First-principles data

monoclinic ordered AgAl0.5Ga0.5STe (C2, no. 5)
functional: PET-OMat-S (machine-learned potential)
G_VRH: 15.15 GPa
E_Hill: 40.77 GPa
frequency of the highest optical mode at Γ in the computed cell: 397.3 cm^-1
enthalpy of mixing ΔH_mix from the I212121 end members AgGaSTe and AgAlSTe: 0.495 meV atom⁻¹
ν (Hill average): 0.345
polycrystalline P-wave velocity: 3.595 km s⁻¹

Hf3CoSi3 (C2/m)
functional: GGA-PBEsol
G_VRH: 103.1 GPa
E_Hill: 258.2 GPa
ν (Hill average): 0.252

orthorhombic ordered Ta1.5Nb0.5Ru (Amm2, no. 38)
functional: r²SCAN
G_VRH: 75.37 GPa
E_Hill: 205.0 GPa
enthalpy of mixing ΔH_mix from the I4/mmm end members Ta2Ru and Nb2Ru: -1.629 meV atom⁻¹
ν (Hill average): 0.360
polycrystalline P-wave velocity: 4.950 km s⁻¹
polycrystalline shear wave velocity: 2.315 km s⁻¹

monoclinic ordered Sc4Al0.5In0.5SeS2 (C2/m, no. 12)
functional: PET-OMAD-S (machine-learned potential)
G_VRH: 42.10 GPa
E_Hill: 108.0 GPa
frequency of the highest optical mode at Γ in the computed cell: 361.2 cm^-1
enthalpy of mixing ΔH_mix from the P2/m end members Sc4InSeS2 and Sc4AlSeS2: 1.843 meV atom⁻¹
ν (Hill average): 0.283
polycrystalline P-wave velocity: 5.691 km s⁻¹

rhombohedral Ge3Te4 (R-3m, no. 166)
functional: LDA
G_VRH: 12.94 GPa
E_Hill: 35.21 GPa
elastic stiffness coefficient c11: 71.71 GPa
elastic stiffness coefficient c12: 43.97 GPa
elastic stiffness coefficient c13: 28.63 GPa
elastic stiffness coefficient c33: 47.83 GPa

TaNbCr2Mo8 (C2/m)
functional: PET-OMat-S (machine-learned potential)
G_VRH: 95.96 GPa
E_Hill: 253.0 GPa
frequency of the highest optical mode at Γ in the computed cell: 276.4 cm^-1
enthalpy of mixing ΔH_mix from the Cmmm end members NbCrMo4 and TaCrMo4: 0.041 meV atom⁻¹
ν (Hill average): 0.318
polycrystalline P-wave velocity: 5.935 km s⁻¹

trigonal Pb5SnS4Se2 (P-3m1, no. 164)
functional: GGA-PBEsol
G_VRH: 31.42 GPa
E_Hill: 79.75 GPa
elastic stiffness coefficient c11: 97.38 GPa
elastic stiffness coefficient c12: 29.39 GPa
elastic stiffness coefficient c13: 45.82 GPa
elastic stiffness coefficient c33: 81.63 GPa

tetragonal BaIrNiAs2 (I-4m2, no. 119)
functional: MACE-MPA-0 (machine-learned potential)
G_VRH: 23.33 GPa
E_Hill: 62.38 GPa
elastic stiffness coefficient c11: 112.4 GPa
elastic stiffness coefficient c12: 31.73 GPa
elastic stiffness coefficient c13: 53.42 GPa
elastic stiffness coefficient c33: 75.03 GPa

tetragonal WCo2Ni (I4/mmm, no. 139)
functional: SevenNet-0 (machine-learned potential)
G_VRH: 70.75 GPa
E_Hill: 193.3 GPa
elastic stiffness coefficient c11: 285.2 GPa
elastic stiffness coefficient c12: 221.5 GPa
elastic stiffness coefficient c13: 213.4 GPa
elastic stiffness coefficient c33: 295.9 GPa

Au5AgZn4 (P4/mmm)
functional: PET-MAD-S 1.6 (machine-learned potential)
G_VRH: 16.50 GPa
E_Hill: 47.00 GPa
elastic stiffness coefficient c11: 108.4 GPa
elastic stiffness coefficient c12: 100.0 GPa
elastic stiffness coefficient c13: 102.3 GPa
elastic stiffness coefficient c33: 107.8 GPa

monoclinic Na5HCl3F (Cm, no. 8)
functional: SevenNet-0+D3(BJ) (machine-learned potential)
G_VRH: 15.35 GPa
E_Hill: 38.72 GPa
frequency of the highest optical mode at Γ in the computed cell: 694.8 cm^-1
enthalpy of mixing ΔH_mix from the C2/m end members Na5HF4 and Na5HCl4: 33.48 meV atom⁻¹
ν (Hill average): 0.261
polycrystalline P-wave velocity: 4.700 km s⁻¹

perovskite CsCaH3
functional: PET-OMat-S+D3(BJ) (machine-learned potential)
G_VRH: 21.40 GPa
E_Hill: 50.10 GPa
elastic stiffness coefficient c11: 55.02 GPa
elastic stiffness coefficient c12: 10.51 GPa
elastic stiffness coefficient c44: 20.84 GPa
ν (Hill average): 0.171

orthorhombic ordered Cd0.2Hg0.6Zn0.2Se (Imm2, no. 44)
functional: PET-MAD-S 1.6 (machine-learned potential)
G_VRH: 16.37 GPa
E_Hill: 44.22 GPa
ν (Hill average): 0.351
polycrystalline P-wave velocity: 3.199 km s⁻¹
polycrystalline shear wave velocity: 1.535 km s⁻¹
θD from elastic constants: 169.1 K

monoclinic RbInP (C2/m, no. 12)
functional: MACE-MPA-0 (machine-learned potential)
G_VRH: 10.02 GPa
E_Hill: 26.39 GPa
ν (Hill average): 0.317
polycrystalline P-wave velocity: 2.972 km s⁻¹
polycrystalline shear wave velocity: 1.540 km s⁻¹
θD from elastic constants: 164.6 K

Zr6NbBi (Amm2)
functional: PET-OMat-S (machine-learned potential)
G_VRH: 19.26 GPa
E_Hill: 53.92 GPa
frequency of the highest optical mode at Γ in the computed cell: 188.2 cm^-1
ν (Hill average): 0.400
polycrystalline P-wave velocity: 3.847 km s⁻¹
polycrystalline shear wave velocity: 1.572 km s⁻¹

rhombohedral La6Li6BiSb7 (R3, no. 146)
functional: MACE-MPA-0 (machine-learned potential)
G_VRH: 26.86 GPa
E_Hill: 65.35 GPa
frequency of the highest optical mode at Γ in the computed cell: 393.1 cm^-1
enthalpy of mixing ΔH_mix from the I-43d end members La3Li3Bi4 and La3Li3Sb4: 0.693 meV atom⁻¹
ν (Hill average): 0.216
polycrystalline P-wave velocity: 3.461 km s⁻¹